Simulation summary

At the r2SCAN+D3(BJ) level, TiSn2PtS8 [No. 10] shows an a of 6.230 Å, a lattice parameter b of 3.568 Å and a unit cell dimension c of 11.42 Å.